Simulation summary

## InGa5B2Sb8 in R3m, -3% uniaxial strain along [11-20]
MACE-MPA-0+D3(BJ) (machine-learned potential) results
total energy per atom referenced to zero strain: 4.539 meV per atom
uniaxial stress (+ tensile, − compressive): -1.782 GPa

## GaAl3SbAs3 in R3m, -3.6% uniaxial strain along [1-100], other dimensions held
SCAN+rVV10 results
total energy per atom referenced to zero strain: 13.81 meV per atom
uniaxial stress (+ tensile, − compressive): -5.212 GPa

## MgGa2Se2Te2 in C2, +2% biaxial strain in the (100) plane, other dimensions held
DFT (r2SCAN) results
total energy per atom referenced to zero strain: 5.345 meV per atom
half-trace of the in-plane stress tensor (compression negative): 1.406 GPa

## MgZn4S3Te2 in Imm2, +2% uniaxial strain along [100], other dimensions held
DFT-PBEsol results
total energy per atom referenced to zero strain: 2.891 meV per atom
uniaxial stress (+ tensile, − compressive): 1.961 GPa

## TeSe2 in C2/m, +2% uniaxial strain along [001]
rVV10 results
total energy per atom referenced to zero strain: 1.695 meV per atom
uniaxial stress (+ tensile, − compressive): 0.981 GPa

## ZnAl2O4 spinel, -2% biaxial strain in the (110) plane
r2SCAN+D3(BJ)-ATM results
total energy per atom referenced to zero strain: 10.26 meV per atom
half-trace of the in-plane stress tensor (compression negative): -8.891 GPa

## Cd4ZnSeTe4 in I-4m2, -2.25% biaxial strain in the (001) plane
DFT-PBEsol results
total energy per atom referenced to zero strain: 4.726 meV per atom
half-trace of the in-plane stress tensor (compression negative): -1.084 GPa

## cesium rubidium telluride Cs3RbTe2 in P-4m2, -1.5% biaxial strain in the (001) plane
PET-OMat-S (machine-learned potential) results
total energy per atom referenced to zero strain: 1.547 meV per atom
half-trace of the in-plane stress tensor (compression negative): -0.280 GPa

## AgCuZnSiSe4 in I-4, +0.5% biaxial strain in the (100) plane
PET-MAD-S 1.6 (machine-learned potential) results
total energy per atom referenced to zero strain: 0.194 meV per atom
half-trace of the in-plane stress tensor (compression negative): 0.296 GPa

## ZrPtSn in F-43m, +1.5% uniaxial strain along [001]
DFT (r2SCAN) results
total energy per atom referenced to zero strain: 2.369 meV per atom
uniaxial stress (+ tensile, − compressive): 2.333 GPa

## AlBNP in Pmm2, -2% biaxial strain in the (010) plane
DFT-PBEsol results
remark: doubtful
total energy per atom referenced to zero strain: 4.511 meV per atom

## CdMgSSe in R3m, -1.5% biaxial strain in the (0001) plane
DFT-PBEsol results
total energy per atom referenced to zero strain: 3.292 meV per atom
half-trace of the in-plane stress tensor (compression negative): -1.397 GPa

## MgCd4S2Se3 in R3m, -3% uniaxial strain along [0001]
Hartree-Fock results
total energy per atom referenced to zero strain: 5.966 meV per atom
uniaxial stress (+ tensile, − compressive): -2.171 GPa

## Al3PAs2 in P3m1, +0.8% biaxial strain in the (0001) plane
DFT (r2SCAN) results
total energy per atom referenced to zero strain: 1.585 meV per atom
half-trace of the in-plane stress tensor (compression negative): 1.428 GPa

## SrZnC2O6 in R-3, -0.75% biaxial strain in the (10-10) plane
BLYP results
total energy per atom referenced to zero strain: -0.589 meV per atom
half-trace of the in-plane stress tensor (compression negative): -0.798 GPa

## CdHg4SeTe4 in R3m, +4.5% biaxial strain in the (11-20) plane
r2SCAN+D3(BJ) results
total energy per atom referenced to zero strain: 27.81 meV per atom
half-trace of the in-plane stress tensor (compression negative): 2.921 GPa

## InGa3NP2As in Pmm2, +3% biaxial strain in the (001) plane, other dimensions held
MACE-MPA-0 (machine-learned potential) results
total energy per atom referenced to zero strain: 18.39 meV per atom
half-trace of the in-plane stress tensor (compression negative): 4.654 GPa

## Pb2Sn2SeTe3 in R3m, +1% biaxial strain in the (0001) plane, other dimensions held
r2SCAN+SOC results
total energy per atom referenced to zero strain: 1.749 meV per atom
half-trace of the in-plane stress tensor (compression negative): 0.851 GPa

## GeTiO4 in Cc, -1% biaxial strain in the (100) plane
DFT (r2SCAN) results
total energy per atom referenced to zero strain: -0.123 meV per atom
half-trace of the in-plane stress tensor (compression negative): -0.062 GPa

## akimotoite (MgSiO3) in R-3, -0.75% uniaxial strain along [1-100]
rigid-ion Morse (force field) results
total energy per atom referenced to zero strain: 0.355 meV per atom
uniaxial stress (+ tensile, − compressive): -1.854 GPa

## zinc-blende CdS in F-43m, +2.25% shear strain between [001] and [110]
DFT (r2SCAN) results
total energy per atom referenced to zero strain: 1.037 meV per atom
shear stress σs: 0.581 GPa

## LiNbO2 in P63/mmc, +2.4% biaxial strain in the (11-20) plane
DFT (r2SCAN) results
total energy per atom referenced to zero strain: 11.36 meV per atom
half-trace of the in-plane stress tensor (compression negative): 7.998 GPa

## gallium tantalum oxide GaTaO4 in Cmmm, +2% uniaxial strain along [010]
optB88-vdW results
total energy per atom referenced to zero strain: 2.735 meV per atom
uniaxial stress (+ tensile, − compressive): 4.115 GPa

## SnCd4Se5 in I-4, +2% biaxial strain in the (001) plane
DFT (r2SCAN) results
total energy per atom referenced to zero strain: 2.269 meV per atom
half-trace of the in-plane stress tensor (compression negative): 0.582 GPa